## IrO2 (iridium dioxide) (#136), one Cl atom captured by the O monovacancy, Cl adjacent to 3 Ir and 5 O
DFT-r2SCAN results
Bader charge of Cl: -0.27 e
Bader volume of Cl: 14.7 Å³

## clean Co(0001) surface, Cl atom (bonded to 3 Co of the surface; one of 2 alike) of reacted SOCl2 (split into S (on Co), O (on Co) and 2 × Cl (on Co)), surface coverage 1.19 nm⁻²
r2SCAN on r2SCAN+rVV10 geometries results
remark: other products may be lower
Bader charge of Cl (ground state): -0.53 e
Bader charge of Cl (with the core hole, counting its charge): -0.04 e
adsorbate's gain of Bader electrons with the core hole (which overstates the charge transfer): 0.58

## clean, distorted cubic TaN(100) surface, Cl atom (bonded to Zr, and to Ta of the surface; one of 4 alike) of intact adsorbed ZrCl4, surface coverage 0.65 nm⁻²
r2SCAN on r2SCAN+rVV10 geometries results
remark: the thin slab distorts; the surface is metastable, as it has a lower form
Bader charge of Cl (ground state): -0.69 e
Bader charge of Cl (with the core hole, counting its charge): -0.06 e
adsorbate's gain of Bader electrons with the core hole (which overstates the charge transfer): 0.59
range of the initial-state Cl 2p3/2 shifts over the like atoms (highest less lowest): 0.16 eV

## bare, unpassivated (110) GaAs, Cl atom (bonded to Cl, and to Ga of the surface) of intact adsorbed Cl2, surface coverage 0.74 nm⁻²
r2SCAN on r2SCAN+rVV10 geometries results
remark: at best metastable, as a reacted form is lower; less sure, as electrons probably drifted into a level that the hole pulls down
Bader charge of Cl (with the core hole, counting its charge): 0.09 e
adsorbate's gain of Bader electrons with the core hole (which overstates the charge transfer): 0.66